Computed values

* BMgPdPt2 (space group P4/mmm, No. 123): r²SCAN (remark: elastically unstable) density 12.1 g/cm³